Calculations on an interstitial He atom in Ti6MgC3O6 in P-31m with r2SCAN yield a binding energy (BE) of one additional He atom of -0.61 eV, a relaxation volume Ω_rel of an interstitial helium atom of 4.2 Å^3 and a change in total magnetization of the cell upon insertion of one He atom of 0.00 μ_B.
With r2SCAN, we obtain for Al7ZnRu5 in P-1 a volumetric mass density of 7.20 g/cm3, a formation energy with respect to competing phases of 61 meV per atom, an E_coh of 5.12 eV/atom and a density of states at the Fermi level of 0.29 per eV per atom.